When a surface O atom (bonded to Si, and to C of the adsorbate; 0.1 Å above the adsorbate-free surface's top heavy atom) beside reacted CO2 (inserted into a surface Si-O bond) on surface of dried amorphous SiO<sub>2</sub>, with exposed Si atoms under strain and 1.4 free OH per square nanometre (adsorbed at an areal density of 0.69/nm²) is calculated with HSE06 ΔSCF on r²SCAN+rVV10 geometries (remark: its lab check passed, but had no case like this; one small patch, and a learned potential made the glass; the surface is metastable, as it has a lower form; other products may be lower), the O 1s binding energy (referenced to the vacuum level of the adsorbate-free surface, calibrated to one measured line) is 539.00 eV and the ΔE<sub>B</sub>(O 1s) relative to the substrate line is 0.84 eV.